DFT results

- rhombohedral AlIn2Sc2N5 in R-3m, #166: GGA-PBEsol (remark: without LO-TO splitting) highest zone-center phonon 661 cm⁻¹
- beta-W, ε_biax = +1.5% in the (001) plane, all other strains zero: GGA-PBEsol density of states within about 0.2 eV of the Fermi level 0.317 states/eV per atom, energy relative to the unstrained cell 17.08 meV/atom, mean in-plane stress, positive in tension 11.01 GPa
- rhombohedral Zn5S2Se2Te in R3m, #160, ε_biax = +3% in the (10-10) plane, all other strains zero: r2SCAN+D3(BJ) energy relative to the unstrained cell 18.59 meV/atom, mean in-plane stress, positive in tension 4.198 GPa
- rhombohedral ZnCdSeTe in R3m, #160, ε_biax = +1.6% in the (10-10) plane, all other strains zero: PBEsol+D3 theoretical smallest direct gap 0.433 eV
- chalcopyrite ZnSiP2, uniaxial [110] strain of -1%: r²SCAN energy relative to the unstrained cell 0.901 meV/atom, uniaxial stress, positive in tension -1.536 GPa
- trigonal HfSSe in P3m1, #156: HSE06+D3(BJ) volume 22 Å³ per atom
- orthorhombic SnZn2O4 in Pbam, #55: r²SCAN lowest optical phonon at the zone centre (negative if imaginary) 51.91 cm⁻¹, mean lattice thermal conductivity at 300 K 10.81 W/(m K), mean lattice thermal conductivity at 300 K with a single isotope of each element 11.02 W/(m K)
- orthorhombic ZnSn3SeTe3 in Amm2, #38: TASK (remark: doubtful) electron effective mass 0.20 electron masses
- tetragonal CdNaCsS2 in I-4m2, #119: HSE elastic Debye temperature 180.4 K
- tetragonal InMgZr2 in I4/mmm, #139: MACE-MPA-0 (machine-learned potential) lowest optical phonon at the zone centre (negative if imaginary) 110.0 cm⁻¹
- monoclinic In2HgCu2Se5 in Cm, #8: HSE volume 26 Å³ per atom
- rhombohedral SnMgPb2Te4 in R3m, #160, (11-20) in-plane biaxial strain of +2%: HSE lattice constant a 4.530 Å, lattice constant c 44.86 Å, density 6.800 g/cm³, mean distance to the nearest neighbour 3.061 Å, shortest distance from Te to its first shell of neighbours 2.920 Å, longest distance from Te to its first shell of neighbours 3.497 Å
- trigonal Pb2HgSn3S6 in P-31m, #162: r2SCAN+rVV10 formation energy -0.4 eV per atom
- cubic OsMn4Ta in F-43m, #216: RPA@r2SCAN formation energy -0.1 eV per atom
- InAl4BiSb4 in Cm: r²SCAN formation energy -0.2 eV per atom
- orthorhombic Rb2TeS2 in Cmc21, #36, (001) in-plane biaxial strain of +1%: LDA volume 30 Å³ per atom
- SrNiP in P-6m2, on the lattice of SrPtP: LAK (remark: doubtful) magnetic moment 0.2 μB per atom
- monoclinic TaTi2Ge3 in P2/m, #10: HSE12+SOC density of states within about 0.2 eV of the Fermi level 0.527 states/eV per atom
- tetragonal AgAuSc in I4mm, #107: r²SCAN lowest optical phonon at the zone centre (negative if imaginary) 109.0 cm⁻¹
- NaLiCuPS4 in I-4, +0.8% biaxial strain in the (001) plane: r²SCAN lowest optical phonon at the zone centre (negative if imaginary) 74.82 cm⁻¹, mean electronic relative permittivity 5.077, long-wavelength refractive index (mean over directions) 2.253, birefringence (extraordinary less ordinary index) -0.005
- rhombohedral AlGa2B2N5 in R3m, #160: GGA-PBEsol elastic constant C33 609.5 GPa, elastic constant C44 107.1 GPa, Poisson's ratio (Hill average) 0.298, Vickers hardness (empirical estimate) 16.48 GPa, longitudinal speed of sound in a polycrystal 8.911 km/s, transverse speed of sound in a polycrystal 4.777 km/s
- tetragonal TiPbO3, (110) in-plane biaxial strain of +2%: r²SCAN (remark: doubtful) mean lattice thermal conductivity at 300 K 4.785 W/(m K), mean lattice thermal conductivity at 300 K with a single isotope of each element 4.797 W/(m K); vs observed: unstrained TiPbO3 (P4mm): thermal conductivity = 2 W/(m K) (single crystal)
- ZnTaVO6 in P1: GGA-PBEsol (remark: doubtful: the cell and its end members may not have kept one structure) energy of mixing from ZnV2O6 and ZnTa2O6 in the C2 structure 46.26 meV/atom
- θ-Al2O3 in C2/m, +1.6% uniaxial strain along [100]: GGA-PBEsol energy relative to the unstrained cell 1.305 meV/atom, uniaxial stress, positive in tension 3.024 GPa